r²SCAN gives Ni2HfSi2 [#139] an orientation-averaged linear expansion coefficient α(300 K) of 9.0 ppm/K, a mean αL (300–1000 K) of 9.8 ppm/K, a direction-averaged linear thermal expansivity at 300 K from a full quasi-harmonic calculation of 9.5 ppm/K, a thermodynamic Gruneisen parameter (300 K) of 1.84, a (∂P/∂T)_V at 300 K of 5.0 MPa/K and a zero-point volume expansion of 0.51 % of volume.

r²SCAN predicts that SnBe2GeAs4 [#82] has an orientation-averaged linear expansion coefficient α(300 K) of 6.4 ppm/K, a mean αL (300–1000 K) of 7.5 ppm/K, a direction-averaged linear thermal expansivity at 300 K from a full quasi-harmonic calculation of 6.5 ppm/K, a thermodynamic Gruneisen parameter (300 K) of 0.79, a (∂P/∂T)_V at 300 K of 1.3 MPa/K and a zero-point volume expansion of 0.60 % of volume.

r²SCAN predicts that SnCaSr [#62] has an orientation-averaged linear expansion coefficient α(300 K) of 15.5 ppm/K, a mean αL (300–1000 K) of 15.8 ppm/K, a direction-averaged linear thermal expansivity at 300 K from a full quasi-harmonic calculation of 16.6 ppm/K, a thermodynamic Gruneisen parameter (300 K) of 1.28, a (∂P/∂T)_V at 300 K of 1.5 MPa/K and a zero-point volume expansion of 0.39 % of volume.

r²SCAN+rVV10 gives HgCdTe2 [P3m1] an orientation-averaged linear expansion coefficient α(300 K) of 3.7 ppm/K, a mean αL (300–1000 K) of 3.9 ppm/K, a direction-averaged linear thermal expansivity at 300 K from a full quasi-harmonic calculation of 3.9 ppm/K, a thermodynamic Gruneisen parameter (300 K) of 0.40, a (∂P/∂T)_V at 300 K of 0.47 MPa/K and a zero-point volume expansion of 0.26 % of volume.